Computed values

SiMe2Cl2 adsorbed on Si(100)-(2×1), with one OH and one H on each dimer, and every OH on the same side of the row, not dissociated, surface concentration 0.85E14 cm-2 by HSE06-D3//r²SCAN+rVV10 (remark: not checked against measurements) => adsorption energy, defined as E(adsorbate/surface) − E(surface) − E(free adsorbate) -0.50 eV